Computed values

Task: estimate the PET-OMAD-S (machine-learned potential) result for SnSi₅ (space group #119).
Answer: second-order elastic constant C44 45.72 GPa, Poisson's ratio (Voigt–Reuss–Hill average) 0.287, estimated Vickers hardness (empirical correlation) 5.727 GPa, longitudinal acoustic velocity (polycrystalline average) 6.257 km/s, transverse wave speed cT in a polycrystalline solid 3.419 km/s and Debye temperature from elastic constants 404.5 K

Q: What does DFT-PBEsol give for Mg₆In₂C (space group #123)?
A: The second-order elastic constant C44 is 44.24 GPa, the Poisson's ratio (Voigt–Reuss–Hill average) is 0.208, the longitudinal acoustic velocity (polycrystalline average) is 5.299 km/s, the transverse wave speed cT in a polycrystalline solid is 3.218 km/s and the Debye temperature from elastic constants is 391.9 K.

Task: estimate the PET-OMAD-S (machine-learned potential) result for In₃Ga₂Al₂N₇ (space group #119).
Answer: second-order elastic constant C44 99.14 GPa, Poisson's ratio (Voigt–Reuss–Hill average) 0.303, estimated Vickers hardness (empirical correlation) 11.06 GPa, longitudinal acoustic velocity (polycrystalline average) 6.619 km/s, transverse wave speed cT in a polycrystalline solid 3.518 km/s and Debye temperature from elastic constants 501.0 K

Task: estimate the SevenNet-0 (machine-learned potential) result for YZn3Sb3 (space group P63/mmc).
Answer: second-order elastic constant C44 12.70 GPa, Poisson's ratio (Voigt–Reuss–Hill average) 0.374, longitudinal acoustic velocity (polycrystalline average) 3.352 km/s, transverse wave speed cT in a polycrystalline solid 1.503 km/s and Debye temperature from elastic constants 168.5 K

Q: What does PET-OMAD-S (machine-learned potential) give for YRh₄CuGa₂ (space group #123)?
A: The second-order elastic constant C44 is 76.03 GPa, the Poisson's ratio (Voigt–Reuss–Hill average) is 0.333, the longitudinal acoustic velocity (polycrystalline average) is 5.060 km/s, the transverse wave speed cT in a polycrystalline solid is 2.535 km/s and the Debye temperature from elastic constants is 347.7 K.

Q: What does PET-OMat-S (machine-learned potential) give for Cs2SrMnBr6 (space group P-3m1)?
A: The second-order elastic constant C44 is 1.92 GPa, the Poisson's ratio (Voigt–Reuss–Hill average) is 0.301, the longitudinal acoustic velocity (polycrystalline average) is 1.847 km/s, the transverse wave speed cT in a polycrystalline solid is 0.985 km/s and the Debye temperature from elastic constants is 94.98 K.

Task: estimate the PET-OMat-S (machine-learned potential) result for Ta4GaAlC2 (space group P-6m2).
Answer: second-order elastic constant C44 130.0 GPa, Poisson's ratio (Voigt–Reuss–Hill average) 0.264, longitudinal acoustic velocity (polycrystalline average) 5.193 km/s, transverse wave speed cT in a polycrystalline solid 2.942 km/s and Debye temperature from elastic constants 399.4 K

Task: estimate the PET-OMat-S (machine-learned potential) result for PdRh₂ (space group #139).
Answer: second-order elastic constant C44 119.2 GPa, Poisson's ratio (Voigt–Reuss–Hill average) 0.298, longitudinal acoustic velocity (polycrystalline average) 5.348 km/s, transverse wave speed cT in a polycrystalline solid 2.870 km/s and Debye temperature from elastic constants 391.6 K

Q: What does PET-OMat-S (machine-learned potential) give for LiYTe₂ (space group #141)?
A: The second-order elastic constant C44 is 17.80 GPa, the Poisson's ratio (Voigt–Reuss–Hill average) is 0.231, the longitudinal acoustic velocity (polycrystalline average) is 3.563 km/s, the transverse wave speed cT in a polycrystalline solid is 2.108 km/s and the Debye temperature from elastic constants is 226.2 K.

Task: estimate the PET-OMAD-S (machine-learned potential) result for stannite Ag₂ZnSiS₄.
Answer: second-order elastic constant C44 29.69 GPa, Poisson's ratio (Voigt–Reuss–Hill average) 0.352, longitudinal acoustic velocity (polycrystalline average) 4.710 km/s, transverse wave speed cT in a polycrystalline solid 2.249 km/s and Debye temperature from elastic constants 276.6 K

Task: estimate the PET-MAD-S 1.6 (machine-learned potential) result for TlCdRhF6 (space group P312).
Answer: second-order elastic constant C44 11.19 GPa, Poisson's ratio (Voigt–Reuss–Hill average) 0.375, longitudinal acoustic velocity (polycrystalline average) 2.965 km/s, transverse wave speed cT in a polycrystalline solid 1.325 km/s and Debye temperature from elastic constants 168.6 K

Q: What does PET-OMat-S (machine-learned potential) give for NbPt2Zn3 (space group P4/mmm)?
A: The second-order elastic constant C44 is 85.00 GPa, the Poisson's ratio (Voigt–Reuss–Hill average) is 0.342, the longitudinal acoustic velocity (polycrystalline average) is 4.262 km/s, the transverse wave speed cT in a polycrystalline solid is 2.090 km/s and the Debye temperature from elastic constants is 281.8 K.

Task: estimate the PET-MAD-S 1.6 (machine-learned potential) result for Cd₃HgZn₃Te₇ (space group #160).
Answer: second-order elastic constant C44 14.36 GPa, Poisson's ratio (Voigt–Reuss–Hill average) 0.321, longitudinal acoustic velocity (polycrystalline average) 3.268 km/s, transverse wave speed cT in a polycrystalline solid 1.677 km/s and Debye temperature from elastic constants 175.6 K

Q: What does PET-MAD-S 1.6 (machine-learned potential) give for Cd₂GeSiP₄ (space group #82)?
A: The second-order elastic constant C44 is 50.11 GPa, the Poisson's ratio (Voigt–Reuss–Hill average) is 0.283, the longitudinal acoustic velocity (polycrystalline average) is 5.358 km/s, the transverse wave speed cT in a polycrystalline solid is 2.945 km/s and the Debye temperature from elastic constants is 349.6 K.

Task: estimate the PET-MAD-S 1.6 (machine-learned potential) result for Mg₂SiTe₄ (space group #121).
Answer: second-order elastic constant C44 17.07 GPa, Poisson's ratio (Voigt–Reuss–Hill average) 0.306, longitudinal acoustic velocity (polycrystalline average) 3.099 km/s, transverse wave speed cT in a polycrystalline solid 1.637 km/s and Debye temperature from elastic constants 167.1 K

Q: What does DFT-PBEsol give for RbAgSe (space group P63/mmc)?
A: The second-order elastic constant C44 is 13.79 GPa, the Poisson's ratio (Voigt–Reuss–Hill average) is 0.270, the longitudinal acoustic velocity (polycrystalline average) is 3.253 km/s, the transverse wave speed cT in a polycrystalline solid is 1.827 km/s and the Debye temperature from elastic constants is 197.5 K.

Task: estimate the PET-OMat-S (machine-learned potential) result for MgYSn₂ (space group #139).
Answer: second-order elastic constant C44 29.64 GPa, Poisson's ratio (Voigt–Reuss–Hill average) 0.263, longitudinal acoustic velocity (polycrystalline average) 4.024 km/s, transverse wave speed cT in a polycrystalline solid 2.282 km/s and Debye temperature from elastic constants 258.9 K

Q: What does MACE-MPA-0 (machine-learned potential) give for Mg5S3Te2 (space group I-4m2)?
A: The second-order elastic constant C44 is 22.07 GPa, the Poisson's ratio (Voigt–Reuss–Hill average) is 0.352, the longitudinal acoustic velocity (polycrystalline average) is 4.886 km/s, the transverse wave speed cT in a polycrystalline solid is 2.336 km/s and the Debye temperature from elastic constants is 259.2 K.

Task: estimate the DFT-PBEsol result for Ga₅AlSb₅As (space group #156).
Answer: second-order elastic constant C44 25.55 GPa, Poisson's ratio (Voigt–Reuss–Hill average) 0.257, estimated Vickers hardness (empirical correlation) 4.708 GPa, longitudinal acoustic velocity (polycrystalline average) 4.229 km/s, transverse wave speed cT in a polycrystalline solid 2.420 km/s and Debye temperature from elastic constants 265.1 K

Task: estimate the DFT-PBEsol result for Ba₅Sb₄O₁₅ (space group #164).
Answer: second-order elastic constant C44 47.08 GPa, Poisson's ratio (Voigt–Reuss–Hill average) 0.282, longitudinal acoustic velocity (polycrystalline average) 5.237 km/s, transverse wave speed cT in a polycrystalline solid 2.887 km/s and Debye temperature from elastic constants 395.1 K

Task: estimate the AM05 result for Ca2AuCu (space group Fm-3m).
Answer: second-order elastic constant C44 25.92 GPa, Poisson's ratio (Voigt–Reuss–Hill average) 0.300, longitudinal acoustic velocity (polycrystalline average) 3.480 km/s, transverse wave speed cT in a polycrystalline solid 1.860 km/s and Debye temperature from elastic constants 219.4 K

Task: estimate the DFT-PBEsol result for ZrFe₅ (space group #216).
Answer: second-order elastic constant C44 98.02 GPa, highest Gamma-point phonon wavenumber of the calculated cell 412.7 1/cm, largest on-site spin moment 2.860 μ_B, Poisson's ratio (Voigt–Reuss–Hill average) 0.293, longitudinal acoustic velocity (polycrystalline average) 6.085 km/s and transverse wave speed cT in a polycrystalline solid 3.291 km/s

Task: estimate the SevenNet-l3i5+D3(BJ) (machine-learned potential) result for Na₃LiSe₂ (space group #115).
Answer: second-order elastic constant C44 12.77 GPa, Poisson's ratio (Voigt–Reuss–Hill average) 0.279, longitudinal acoustic velocity (polycrystalline average) 4.102 km/s, transverse wave speed cT in a polycrystalline solid 2.273 km/s and Debye temperature from elastic constants 263.9 K

Q: What does PET-OMat-S (machine-learned potential) give for LuIn₃GaN₅ (space group #160)?
A: The second-order elastic constant C44 is 37.71 GPa, the Poisson's ratio (Voigt–Reuss–Hill average) is 0.317, the longitudinal acoustic velocity (polycrystalline average) is 5.211 km/s, the transverse wave speed cT in a polycrystalline solid is 2.696 km/s and the Debye temperature from elastic constants is 361.2 K.

Q: What does MACE-MPA-0 (machine-learned potential) give for NaCdPSe₄ (space group #82) (remark: doubtful: it relaxed to a cell whose proportions differ from the given one's by over 8%)?
A: The second-order elastic constant C44 is 4.05 GPa, the Poisson's ratio (Voigt–Reuss–Hill average) is 0.409, the longitudinal acoustic velocity (polycrystalline average) is 2.497 km/s, the transverse wave speed cT in a polycrystalline solid is 0.980 km/s and the Debye temperature from elastic constants is 104.6 K.

Task: estimate the MACE-MPA-0 (machine-learned potential) result for RuPdP (space group P4/nmm).
Answer: second-order elastic constant C44 19.64 GPa and Poisson's ratio (Voigt–Reuss–Hill average) 0.367

Q: What does DFT-PBEsol give for AgHg₂GaTe₄ (space group #121)?
A: The second-order elastic constant C44 is 22.33 GPa, the Poisson's ratio (Voigt–Reuss–Hill average) is 0.343, the longitudinal acoustic velocity (polycrystalline average) is 3.071 km/s, the transverse wave speed cT in a polycrystalline solid is 1.500 km/s and the Debye temperature from elastic constants is 157.8 K.

Q: What does PET-MAD-S 1.6 (machine-learned potential) give for LaAuN (space group #129)?
A: The second-order elastic constant C44 is 45.74 GPa, the Poisson's ratio (Voigt–Reuss–Hill average) is 0.292, the longitudinal acoustic velocity (polycrystalline average) is 4.216 km/s, the transverse wave speed cT in a polycrystalline solid is 2.283 km/s and the Debye temperature from elastic constants is 288.2 K.

Q: What does SevenNet-0 (machine-learned potential) give for La₂RhNiB₂N₂ (space group #115)?
A: The second-order elastic constant C44 is 33.88 GPa, the Poisson's ratio (Voigt–Reuss–Hill average) is 0.384, the longitudinal acoustic velocity (polycrystalline average) is 5.407 km/s, the transverse wave speed cT in a polycrystalline solid is 2.351 km/s and the Debye temperature from elastic constants is 331.5 K.

Task: estimate the Stillinger-Weber (force field) result for Cd₅HgS₄Te₂ (space group #156).
Answer: second-order elastic constant C44 26.22 GPa, Poisson's ratio (Voigt–Reuss–Hill average) 0.282, longitudinal acoustic velocity (polycrystalline average) 3.974 km/s, transverse wave speed cT in a polycrystalline solid 2.191 km/s and Debye temperature from elastic constants 240.5 K

Q: What does WC give for Sr₂Pb (space group #225)?
A: The second-order elastic constant C44 is 12.84 GPa, the Poisson's ratio (Voigt–Reuss–Hill average) is 0.245, the longitudinal acoustic velocity (polycrystalline average) is 3.026 km/s, the transverse wave speed cT in a polycrystalline solid is 1.758 km/s and the Debye temperature from elastic constants is 166.5 K.

Q: What does PET-OMat-S (machine-learned potential) give for Cd₃TiRh₄ (space group #123)?
A: The second-order elastic constant C44 is 76.15 GPa, the Poisson's ratio (Voigt–Reuss–Hill average) is 0.338, the longitudinal acoustic velocity (polycrystalline average) is 4.648 km/s, the transverse wave speed cT in a polycrystalline solid is 2.298 km/s and the Debye temperature from elastic constants is 302.9 K.